Calculated properties

crystal & symmetry & method & volume [Å³/atom] \\
\hline
RaTiO$_3$ & C222$_1$ & DFT (r2SCAN) & 14.4 \\